DFT results

When Al3Mn4Ta [P4/mmm] is calculated with MACE-MPA-0 (machine-learned potential), the bulk modulus is 137 GPa. When HfSZr [Imm2] is calculated with PET-OMat-S (machine-learned potential), the bulk modulus is 121 GPa. We ran DFT (PBEsol) on CuPtZn3 [C2/c] and found that its bulk modulus is 153 GPa. When Sc2Sb2SeS5 [Pm] is calculated with rVV10, the bulk modulus is 37 GPa. When ClH2HgN [Pmma] is calculated with DFT-LDA, the bulk modulus is 52 GPa. We ran HSE06 hybrid DFT on Bi2Cs3K2Li [R-3m] and found that its bulk modulus is 11 GPa. When Co2PdNi3 [C2/m] is calculated with PET-OMat-S (machine-learned potential), the bulk modulus is 163 GPa. We ran DFT (PBEsol) on AlCuSeTe [Cc] and found that its bulk modulus is 64 GPa. When Se2TeZn3 [F222] is calculated with DFT (PBEsol), the bulk modulus is 60 GPa. We ran MACE-MPA-0 (machine-learned potential) on Au2SrZn2 [I4/mmm] and found that its bulk modulus is 58 GPa. We ran MACE-MPA-0 (machine-learned potential) on Be5MnTe6 [Cm] and found that its bulk modulus is 59 GPa. We ran DFT (PBEsol) on BiGa2O8Sb [Cmmm] and found that its bulk modulus is 180 GPa.